Calculations on PtAg3 in P63/mmc, hexagonal (starting from the Cmcm structure) with SOGGA yield an enthalpy of formation of 0.21 eV per atom.
Calculations on Ag2HgGeTe2S2 in C2, monoclinic with PET-OMAD-S+D3(BJ) (machine-learned potential) yield an enthalpy of formation of -0.10 eV per atom.
Calculations on LiICl2 in P63/mmc, hexagonal with r2SCAN meta-GGA yield a direction-averaged hole mass m_h (harmonic mean) of 0.926 m0.
With DFT (PBEsol), we obtain for Cd5OTe4 in I-4m2, tetragonal an electron band mass of 0.04 m0.
With WC, we obtain for Mn2Mo2Cr3Ru in Pmmm (at 3 GPa) (remark: doubtful) a magnetic moment per atom of 0.40 μB per atom.
With DFT (PBEsol), we obtain for Os2Au5Si in Pbam a mean atomic volume of 15.7 A^3/atom.
Calculations on CeRu2P2 in I4/mmm, tetragonal with PBEsol+SOC yield a computed E_g of 0.00 eV.
With PET-OMat-S (machine-learned potential), we obtain for AuSn2Bi in R-3m, rhombohedral (remark: without LO-TO splitting) a maximum zone-center phonon frequency (no LO-TO splitting) of 120 cm-1.
Calculations on ZrSnPtS6 in P3m1, trigonal with PET-MAD-S 1.6+D3(BJ) (machine-learned potential) (remark: without LO-TO splitting) yield a maximum zone-center phonon frequency (no LO-TO splitting) of 370 cm-1.
With MACE-MPA-0+D3(BJ) (machine-learned potential), we obtain for Sn3PtS2Se6 in P2/m, monoclinic a mean atomic volume of 23.8 A^3/atom.
With SevenNet-l3i5 (machine-learned potential), we obtain for AuAlTeSe in P4mm, tetragonal (remark: without LO-TO splitting) a maximum zone-center phonon frequency (no LO-TO splitting) of 314 cm-1.
Calculations on SnSi4Ge4C in Cm, monoclinic (ε_biax = +1.5% in the (100) plane) with PET-OMat-S (machine-learned potential) yield a mean atomic volume of 20.8 A^3/atom.